Computed values

Q: What does PET-MAD-S 1.6 (machine-learned potential) give for Pt3Au (space group Pm-3m, No. 221)?
A: The bulk modulus is 197 GPa.

Q: What does MACE-MPA-0 (machine-learned potential) give for Au2Cu2InSn3 (space group P3m1)?
A: The bulk modulus is 71 GPa.

Q: What does DFT (PBEsol) give for Mg4SnSiO8 (space group F-43m)?
A: The bulk modulus is 160 GPa.

Task: estimate the PET-OMat-S (machine-learned potential) result for Sc3In5BAl3N12 (space group P31m, No. 157).
Answer: bulk modulus 146 GPa

Q: What does MACE-MPA-0+D3(BJ) (machine-learned potential) give for BiGaO3 (space group R32, No. 155)?
A: The bulk modulus is 148 GPa.

Q: What does PET-MAD-S 1.6 (machine-learned potential) give for SrHfRu4Si4 (space group C2/m, No. 12)?
A: The bulk modulus is 151 GPa.

Q: What does MACE-MPA-0 (machine-learned potential) give for ordered Ge1.5Sn0.5SiN4 (space group Pm, No. 6)?
A: The bulk modulus is 169 GPa.

Q: What does MEAM (force field) give for MnCoNi2 (space group Pmmm, No. 47) (remark: not the ground state)?
A: The bulk modulus is 182 GPa.

Task: estimate the SevenNet-l3i5 (machine-learned potential) result for KLaTi2O6 (space group Fm-3m).
Answer: bulk modulus 171 GPa

Q: What does DFT (PBE) give for LiGaAsI (space group R3m, No. 160)?
A: The bulk modulus is 32 GPa.

Q: What does MACE-MPA-0 (machine-learned potential) give for ordered In0.5GaAl0.5O3 (space group Cm, No. 8)?
A: The bulk modulus is 141 GPa.

Q: What does DFT-LDA give for CsPbBr2Cl (space group P4/mmm, No. 123)?
A: The bulk modulus is 27 GPa.

Q: What does SevenNet-l3i5 (machine-learned potential) give for TaV3P4 (space group Cm, No. 8)?
A: The bulk modulus is 181 GPa.

Q: What does MACE-MPA-0 (machine-learned potential) give for HfWTe8 (space group P422)?
A: The bulk modulus is 36 GPa.

Q: What does MACE-MPA-0 (machine-learned potential) give for PtNiGeSi (space group P21/m)?
A: The bulk modulus is 146 GPa.

Task: estimate the MACE-MPA-0 (machine-learned potential) result for ordered Zr0.5Ti0.5Ga0.25Al0.75 (space group P2/m, No. 10).
Answer: bulk modulus 112 GPa